[DFT-PBE] EuBi2O4Br (No. 123), +1.2% biaxial strain in the (001) plane: highest spin moment of any atom = 6.010 μB, energy relative to the unstrained structure = 2.947 meV per atom, ⟨σ∥⟩ (tension positive) = 2.306 GPa
[DFT-PBE] ZrRu2Nb2N5 (No. 44): cell length a = 3.257 Å, b = 4.380 Å, cell parameter along the c axis = 14.88 Å, volumetric mass density = 8.593 g cm⁻³, average nearest-neighbor distance = 2.160 Å
[DFT-PBE] TaTiSi2 (No. 65): average DOS within approximately ±0.2 eV of the Fermi level = 0.551 states/eV per atom
[DFT-r2SCAN] ordered Hf0.25Zr0.25Ti0.5Si (No. 47), at 5 GPa: cell length a = 3.728 Å, b = 4.384 Å, cell parameter along the c axis = 7.579 Å, volumetric mass density = 6.405 g cm⁻³, average nearest-neighbor distance = 2.622 Å, min. Ti–1NN distance = 2.586 Å
[rev-vdW-DF2] Ru2Ni2CuAl5 (No. 10), +1.2% uniaxial strain along [001]: average DOS within approximately ±0.2 eV of the Fermi level = 0.347 states/eV per atom
[DFT-PBE] ordered Sn0.2Ge0.8S0.2Te0.8 (No. 160): hole eff. mass (directional harmonic avg.) = 0.227 m₀
[DFT-PBEsol] CuSn (No. 194), on the lattice of AuSn (remark: without LO-TO splitting): highest optical phonon frequency at Γ = 115 1/cm
[DFT-PBE] WCrO6 (No. 35), +1.8% shear strain between [010] and [001]: energy relative to the unstrained structure = 0.617 meV per atom, τ_shear = 0.817 GPa
[DFT-PBEsol] LiNbO3-type LiTaO3: lowest zone-center optical phonon frequency (negative if imaginary) = 140.4 1/cm
[PET-OMat-S+D3(BJ) (machine-learned potential)] ordered MoSe1.5Te0.5 (No. 187), P3m1 order with 15% unlike pairs: bulk modulus = 52 GPa
[DFT-PBE] CoSi2 (No. 191): average DOS within approximately ±0.2 eV of the Fermi level = 1.012 states/eV per atom, average band velocity magnitude at EF = 3.553 10⁵ m/s, energy relative to the fluorite phase = 773.6 meV per atom
[DFT-PBEsol] MoSiC2 (P3m1) (remark: without LO-TO splitting): highest optical phonon frequency at Γ = 777 1/cm